{"compound": "Ba₃CdF₈", "space_group": "Pm3̄m", "method": "PBEsol", "average electron effective mass [m_0]": 0.58}
{"compound": "copper strontium tin selenide", "space_group": "Ama2", "method": "HSEsol", "calculated minimum direct band gap [eV]": 1.238}